{"compound": "amorphous Ga-Zn oxide (Ga:Zn = 1:2)", "system": "O atom (bonded to 1 Ga and 3 Zn; 3.18 Å from the defect) at an O vacancy (charge 0; the missing O was bonded to 1 Ga and 3 Zn; nearest metals Zn at 1.6 Å, Zn at 1.7 Å, Ga at 1.8 Å, Zn at 2.3 Å and Zn at 3.5 Å)", "method": "DFT-r2SCAN", "remark": "not checked against measurements; a learned potential made the glass; with the core hole its sign may differ", "ΔE_B(O 1s, initial state) with respect to the pristine-film O average [eV]": 0.25, "initial-state ΔBE(O 1s) vs. the same atom without the defect [eV]": -0.01}
{"compound": "amorphous oxide with a metal composition of In:Ga:Zn = 3:1:1", "system": "O atom (bonded to 3 In and 1 Ga; 2.72 Å from the defect) at an O vacancy (charge +2; the missing O was bonded to 3 In; nearest metals In at 2.2 Å, In at 2.5 Å, In at 3.1 Å, Ga at 3.5 Å and In at 3.5 Å)", "method": "DFT-r2SCAN", "remark": "not checked against measurements; a learned potential made the glass; without the cell's charged background, about 0.2 eV higher per unit of positive charge; with the core hole its sign may differ", "ΔE_B(O 1s, initial state) with respect to the pristine-film O average [eV]": 0.79, "initial-state ΔBE(O 1s) vs. the same atom without the defect [eV]": 0.58}
{"compound": "a-GaZnO (Ga:Zn = 1:5)", "system": "O atom (neighbours Zn at 1.84 Å (which has 4 O), Zn at 1.98 Å (4 O), Zn at 1.99 Å (4 O), Zn at 2.09 Å (4 O)), defect-free, quenched sample 5", "method": "DFT-r2SCAN", "remark": "not checked against measurements; a learned potential made the glass", "ΔE_B(O 1s, initial state) with respect to the pristine-film O average [eV]": -0.05}
{"compound": "a-InGaO (In:Ga = 1:2)", "system": "O atom (bonded to 1 In and 3 Ga; 2.89 Å from the defect) at an O vacancy (charge 0; the missing O was bonded to 3 Ga; nearest metals Ga at 1.5 Å, Ga at 1.5 Å, Ga at 2.4 Å, Ga at 3.0 Å and Ga at 3.0 Å)", "method": "DFT-r2SCAN", "remark": "not checked against measurements; a learned potential made the glass; with the core hole its sign may differ", "ΔE_B(O 1s, initial state) with respect to the pristine-film O average [eV]": 0.71, "initial-state ΔBE(O 1s) vs. the same atom without the defect [eV]": -0.04}
{"compound": "amorphous Ga-Zn oxide (Ga:Zn = 5:1)", "system": "O atom (bonded to 3 Ga; 3.38 Å from the defect) at an O vacancy (charge +2; the missing O was bonded to 3 Ga; nearest metals Ga at 1.9 Å, Ga at 2.8 Å, Ga at 2.9 Å, Ga at 3.1 Å and Ga at 3.6 Å)", "method": "DFT-r2SCAN", "remark": "not checked against measurements; a learned potential made the glass; includes a lasting rearrangement of the glass; without the cell's charged background, about 0.2 eV higher per unit of positive charge; with the core hole its sign may differ", "ΔE_B(O 1s, initial state) with respect to the pristine-film O average [eV]": 0.14, "initial-state ΔBE(O 1s) vs. the same atom without the defect [eV]": 0.13}
{"compound": "amorphous Ga-Zn oxide (Ga:Zn = 2:1)", "system": "interstitial H (charge +1)", "method": "DFT-r2SCAN", "remark": "not checked against measurements; a learned potential made the glass; without the cell's charged background, about 0.2 eV higher per unit of positive charge; with the core hole its sign may differ; some sites include a lasting rearrangement of the glass", "initial-state O 1s binding energy shift (averaged over non-hydroxyl O within 4 Å of the defect, relative to the same atoms in the defect-free structure, mean of 32 sites) [eV]": 0.10, "initial-state ΔE_B(O 1s) (mean for non-hydroxyl O within 4 Å of the defect, referenced to the same atoms in the defect-free cell, lowest of 32 sites) [eV]": -0.12, "highest of 32 per-site averages of the initial-state O 1s XPS binding energy shift for non-hydroxyl oxygen within 4 Å of the defect, with respect to the same atoms in its absence [eV]": 0.24}
{"compound": "amorphous In-Ga-Zn oxide (In:Ga:Zn = 1:4:1)", "system": "O atom (bonded to 2 Ga and 1 Zn; 3.32 Å from the defect) at an O vacancy (charge 0; the missing O was bonded to 2 Ga and 1 Zn; nearest metals Ga at 1.5 Å, Ga at 1.6 Å, Zn at 2.7 Å, Ga at 3.0 Å and Ga at 3.5 Å)", "method": "DFT-r2SCAN", "remark": "not checked against measurements; a learned potential made the glass; with the core hole its sign may differ", "ΔE_B(O 1s, initial state) with respect to the pristine-film O average [eV]": 0.65, "initial-state ΔBE(O 1s) vs. the same atom without the defect [eV]": 0.35}
{"compound": "a-InZnO (In:Zn = 1:3)", "system": "O atom (bonded to 3 In; 2.84 Å from the defect) at an O vacancy (charge 0; the missing O was bonded to 1 In and 3 Zn; nearest metals In at 1.7 Å, Zn at 1.8 Å, Zn at 2.1 Å, Zn at 2.5 Å and In at 3.3 Å)", "method": "DFT-r2SCAN", "remark": "not checked against measurements; a learned potential made the glass; it may ionize in a larger cell; with the core hole its sign may differ", "ΔE_B(O 1s, initial state) with respect to the pristine-film O average [eV]": -0.82, "initial-state ΔBE(O 1s) vs. the same atom without the defect [eV]": -0.02}
{"compound": "amorphous In-Ga-Zn oxide (In:Ga:Zn = 1:2:1)", "system": "O atom (neighbours Ga at 1.81 Å (which has 4 O), In at 2.01 Å (5 O), Zn at 2.48 Å (5 O)), defect-free, quenched sample 6", "method": "DFT-r2SCAN", "remark": "not checked against measurements; a learned potential made the glass", "ΔE_B(O 1s, initial state) with respect to the pristine-film O average [eV]": -0.54}
{"compound": "amorphous In-Ga oxide (In:Ga = 3:1)", "system": "O atom (bonded to 3 In and 1 Ga; 3.46 Å from the defect) at an O vacancy holding two H (charge +2; as one H on metal and a hydroxyl; the missing O was bonded to 3 In and 1 Ga; nearest metals Ga at 2.0 Å, In at 2.1 Å, In at 2.2 Å, In at 2.4 Å and In at 3.6 Å)", "method": "DFT-r2SCAN", "remark": "not checked against measurements; a learned potential made the glass; without the cell's charged background, about 0.2 eV higher per unit of positive charge; with the core hole its sign may differ", "ΔE_B(O 1s, initial state) with respect to the pristine-film O average [eV]": 0.47, "initial-state ΔBE(O 1s) vs. the same atom without the defect [eV]": 0.10}
{"compound": "amorphous oxide with a metal composition of In:Ga:Zn = 10:1:1", "system": "O atom (bonded to 1 In, 1 Ga and 1 Zn; 3.42 Å from the defect) at interstitial H (charge -1; as H on metal; nearest metals In at 1.8 Å, Zn at 2.2 Å, In at 2.8 Å, In at 3.2 Å and In at 3.2 Å)", "method": "DFT-r2SCAN", "remark": "not checked against measurements; a learned potential made the glass; usually not the lowest form at this charge; includes a lasting rearrangement of the glass; without the cell's charged background, about 0.2 eV higher per unit of positive charge; with the core hole its sign may differ", "ΔE_B(O 1s, initial state) with respect to the pristine-film O average [eV]": -0.60, "initial-state ΔBE(O 1s) vs. the same atom without the defect [eV]": 0.05}
{"compound": "a-InGaO (In:Ga = 2:1)", "system": "O atom (neighbours Ga at 1.93 Å (which has 5 O), In at 2.16 Å (5 O), In at 2.20 Å (6 O), In at 2.25 Å (5 O); 2.39 Å from the defect) at an O vacancy holding one H (charge +1; as H on metal; the missing O was bonded to 2 In and 2 Ga; nearest metals Ga at 2.0 Å, In at 2.0 Å, In at 2.2 Å, Ga at 2.5 Å and Ga at 3.7 Å)", "method": "DFT-r2SCAN", "remark": "not checked against measurements; a learned potential made the glass; without the cell's charged background, about 0.2 eV higher per unit of positive charge; with the core hole its sign may differ", "ΔE_B(O 1s, initial state) with respect to the pristine-film O average [eV]": 0.47, "initial-state ΔBE(O 1s) vs. the same atom without the defect [eV]": 0.30}
{"compound": "amorphous oxide with a metal composition of In:Ga:Zn = 3:2:1", "system": "O atom (neighbours In at 2.02 Å (which has 4 O), In at 2.09 Å (5 O), In at 2.16 Å (5 O); 2.61 Å from the defect) at an O vacancy (charge 0; the missing O was bonded to 1 In, 1 Ga and 1 Zn; nearest metals Zn at 1.6 Å, Ga at 1.6 Å, In at 2.2 Å, Ga at 3.2 Å and Ga at 3.7 Å)", "method": "DFT-r2SCAN", "remark": "not checked against measurements; a learned potential made the glass; with the core hole its sign may differ", "ΔE_B(O 1s, initial state) with respect to the pristine-film O average [eV]": 0.10, "initial-state ΔBE(O 1s) vs. the same atom without the defect [eV]": 0.43}
{"compound": "amorphous In-Ga-Zn oxide (In:Ga:Zn = 4:2:3)", "system": "O atom (bonded to 3 In and 1 Zn; 3.39 Å from the defect) at interstitial H (charge +1; as a hydroxyl; nearest metals In at 2.6 Å, In at 2.7 Å, In at 2.8 Å, In at 2.9 Å and Ga at 3.1 Å)", "method": "DFT-r2SCAN", "remark": "not checked against measurements; a learned potential made the glass; without the cell's charged background, about 0.2 eV higher per unit of positive charge; with the core hole its sign may differ", "ΔE_B(O 1s, initial state) with respect to the pristine-film O average [eV]": 0.41, "initial-state ΔBE(O 1s) vs. the same atom without the defect [eV]": 0.11}
{"compound": "a-InZnO (In:Zn = 2:1)", "system": "O atom (bonded to 4 In; 2.97 Å from the defect) at interstitial H (charge -1; as H on metal; nearest metals In at 1.8 Å, In at 1.9 Å, Zn at 2.6 Å, In at 3.2 Å and Zn at 3.5 Å)", "method": "DFT-r2SCAN", "remark": "not checked against measurements; a learned potential made the glass; usually not the lowest form at this charge; without the cell's charged background, about 0.2 eV higher per unit of positive charge; with the core hole its sign may differ", "ΔE_B(O 1s, initial state) with respect to the pristine-film O average [eV]": -0.11, "initial-state ΔBE(O 1s) vs. the same atom without the defect [eV]": -0.06}
{"compound": "a-InGaO (In:Ga = 1:1)", "system": "O atom (bonded to 2 In and 2 Ga; 3.23 Å from the defect) at interstitial H (charge -1; as H on metal; nearest metals Ga at 1.8 Å, In at 2.1 Å, In at 2.3 Å, In at 3.0 Å and Ga at 3.3 Å)", "method": "DFT-r2SCAN", "remark": "not checked against measurements; a learned potential made the glass; usually not the lowest form at this charge; without the cell's charged background, about 0.2 eV higher per unit of positive charge; with the core hole its sign may differ", "ΔE_B(O 1s, initial state) with respect to the pristine-film O average [eV]": 0.70, "initial-state ΔBE(O 1s) vs. the same atom without the defect [eV]": -0.14}